Formula, System, Functional, Remark, Result
amorphous In-Ga-Zn oxide (In:Ga:Zn = 2:1:2), "O atom (bonded to 1 In, 1 Ga and 2 Zn at 1.85 to 2.15 Å), defect-free, quenched sample 4", HSE06 on r2SCAN geometries, such values missed their lab check; a learned potential made the glass, nuclear quadrupole coupling constant C_Q of ¹⁷O -3.11 MHz
low-density a-InGaZnO4 model with ρ = 5.53 g·cm⁻³, "O atom (bonded to 2 Ga and 1 Zn; 2.83 Å from the defect) at an O vacancy holding one H (charge -1; as H on metal; the missing O was bonded to 1 Ga and 2 Zn; nearest metals Zn at 1.8 Å, Zn at 2.5 Å, Ga at 2.7 Å, Zn at 3.4 Å and Ga at 3.8 Å)", HSE06 on r2SCAN geometries, "such values missed their lab check; a learned potential made the glass; metals trap two of the electrons, and in HSE06 such forms are almost never as stable as charge +1", nuclear quadrupole coupling constant C_Q of ¹⁷O 4.71 MHz
amorphous In-Ga-Zn oxide (In:Ga:Zn = 4:2:3), "O atom (bonded to 1 In and 2 Zn; 3.48 Å from the defect) at an O vacancy holding two H (charge +2; as one H on metal and a hydroxyl; the missing O was bonded to 3 In; nearest metals In at 2.0 Å, In at 2.2 Å, In at 2.2 Å, Ga at 3.0 Å and Zn at 3.1 Å)", LAK on r2SCAN geometries, such values missed their lab check; a learned potential made the glass, nuclear quadrupole coupling constant C_Q of ¹⁷O 4.12 MHz
Ga2O3 (amorphous), "O atom (bonded to 3 Ga; 3.20 Å from the defect) at interstitial H (charge -1; as a hydroxyl; nearest metals Ga at 2.4 Å, Ga at 2.5 Å, Ga at 2.5 Å, Ga at 2.6 Å and Ga at 2.9 Å)", LAK on r2SCAN geometries, "such values missed their lab check; a learned potential made the glass; metals trap two of the electrons, and in HSE06 such forms are almost never as stable as charge +1", nuclear quadrupole coupling constant C_Q of ¹⁷O 6.56 MHz
amorphous In-Ga-Zn oxide (In:Ga:Zn = 1:2:1), "O atom (bonded to 1 In, 1 Ga and 1 Zn at 1.85 to 2.15 Å), defect-free, quenched sample 1", r2SCAN with semicore states, such values missed their lab check; a learned potential made the glass, nuclear quadrupole coupling constant C_Q of ¹⁷O 5.84 MHz
amorphous oxide of In and Ga in the atomic ratio 1:1, "O atom (bonded to 1 In and 3 Ga; 2.91 Å from the defect) at interstitial H (charge -1; as a hydroxyl; nearest metals Ga at 2.6 Å, In at 2.6 Å, In at 2.6 Å, In at 2.7 Å and In at 3.2 Å)", r²SCAN, "such values missed their lab check; a learned potential made the glass; it may ionize in a larger cell; metals trap two of the electrons, and in HSE06 such forms are almost never as stable as charge +1", nuclear quadrupole coupling constant C_Q of ¹⁷O 2.65 MHz; electric field gradient asymmetry parameter 0.81
amorphous In-Ga-Zn-O (In:Ga:Zn = 5:1:3), "O atom (bonded to 2 In and 2 Zn; 2.77 Å from the defect) at interstitial H (charge -1; as H on metal; nearest metals In at 1.8 Å, In at 2.3 Å, In at 2.4 Å, Zn at 2.7 Å and In at 3.4 Å)", r²SCAN, such values missed their lab check; a learned potential made the glass; usually not the lowest form at this charge; includes a lasting rearrangement of the glass, nuclear quadrupole coupling constant C_Q of ¹⁷O 3.57 MHz; electric field gradient asymmetry parameter 0.59
amorphous In-Ga-Zn-O (In:Ga:Zn = 10:1:1), "O atom (bonded to 2 In and 1 Zn; 3.10 Å from the defect) at interstitial H (charge -1; as a hydroxyl; nearest metals Zn at 2.5 Å, In at 2.6 Å, In at 2.6 Å, In at 3.0 Å and In at 3.3 Å)", HSE06 on r2SCAN geometries, "such values missed their lab check; a learned potential made the glass; it may ionize in a larger cell; metals trap two of the electrons, and in HSE06 such forms are almost never as stable as charge +1", nuclear quadrupole coupling constant C_Q of ¹⁷O 5.25 MHz
amorphous In-Ga-Zn-O (In:Ga:Zn = 2:1:1), "O atom (bonded to 1 In, 1 Ga and 1 Zn at 1.79 to 2.05 Å), defect-free, quenched sample 2", r2SCAN with semicore states, such values missed their lab check; a learned potential made the glass, nuclear quadrupole coupling constant C_Q of ¹⁷O 5.42 MHz
amorphous oxide of In and Zn in the atomic ratio 1:3, "O atom (bonded to 2 In and 2 Zn; 3.68 Å from the defect) at interstitial H (charge -1; as a hydroxyl; nearest metals In at 2.3 Å, Zn at 2.4 Å, Zn at 2.6 Å, In at 2.7 Å and Zn at 2.7 Å)", LAK on r2SCAN geometries, "such values missed their lab check; a learned potential made the glass; it may ionize in a larger cell; metals trap two of the electrons, and in HSE06 such forms are almost never as stable as charge +1; the sign means little, as η is near 1", nuclear quadrupole coupling constant C_Q of ¹⁷O 1.46 MHz
amorphous In-Ga-Zn-O (In:Ga:Zn = 3:1:2), "O atom (bonded to 3 In and 1 Zn at 1.92 to 2.40 Å), defect-free, quenched sample 1", HSE06 on r2SCAN geometries, such values missed their lab check; a learned potential made the glass, nuclear quadrupole coupling constant C_Q of ¹⁷O -2.70 MHz